Calculated properties

α-tin(II) oxide in No. 129, two-dimensional crystal, 3 layers by rev-vdW-DF2 → ionization potential 4.54 eV [experiment: SnO (P4/nmm): ionisation energy 4.65 eV (film, p-type, measured in air, photoelectron spectroscopy in air)]
NiCoSi4 in No. 166, neutral nickel interstitial, 24-atom cell, from the pure elements by PBE (remark: doubtful: it includes the strain energy of another functional's geometry) → defect formation energy 0.88 eV